Calculated properties

formula & symmetry & system & method & remark & result \\
\hline
iPrOH adsorbed on bare Co(0001) & - & coverage 1.19 per nm², intact & vdW-DF2 & - & shortest O(adsorbate)-Co(surface) bond length 2.30 Å \\
alpha-quartz SiO2 & P3221 & N on O's site next to interstitial F, charge +1, spin 1/2, about C1 symmetry, nucleus: O with 2 Si at 1.58 to 1.64 Å, 2.63 Å from the atom with the most spin & r²SCAN on HSE06 geometries & - & electric quadrupole interaction constant eQV_zz/h of O-17 -4.56 MHz; site spin magnetisation (Voronoi-cell integration) 0.025 electrons \\
oxidative attack of H$_{2}$O$_{2}$ on the Si–Sn bond of the SiH$_{2}$(OH)–SnH$_{3}$ cluster model of SiGeSn in water & - & 3 further explicit waters, etchant at 1 mol/L, multistep oxidation & ωB97M-V/C-PCM//B3LYP-D4 & this method missed its lab check; a lower path may exist & Δ‡G at 25 °C (greatest increase from the reactants or any preceding local minimum) 83.4 kJ mol⁻¹; log₁₀(k$_{TST}$/s⁻¹) per bond (25 °C, [etchant] = 1 M) -1.8 \\
(2×2) phase of fcc-site O on Ir(111) at 1/4 ML coverage & - & C atom (in CO; bonded to O, and to O and Ir of the surface) of reacted dicobalt hexacarbonyl tert-butylacetylene (split into C10H10Co2O4 (on Ir), CO (on Ir and O) and CO2 (with O from the slab, with no bond to the surface)), coverage 0.98 per nm² & r²SCAN ΔSCF on r²SCAN+rVV10 geometries & not checked against measurements; other products may be lower & core-level C 1s binding-energy shift (relative to C bonded to O and Co in gaseous CCTBA, after adding the adsorbate-free surface's work function) -1.46 eV; initial-state part of the C 1s shift (relative to C bonded to O and Co in gaseous CCTBA, after adding the adsorbate-free surface's work function) 0.84 eV; final-state (screening) part of the C 1s shift (relative to C bonded to O and Co in gaseous CCTBA, after adding the adsorbate-free surface's work function) -2.30 eV \\